Simulation summary

compound	system	functional	electronic DOS in a window of about ±0.2 eV centered on the Fermi energy [states/eV per atom]
face-centered cubic Pd (111) surface	18.2 Å thick	PBE	2.264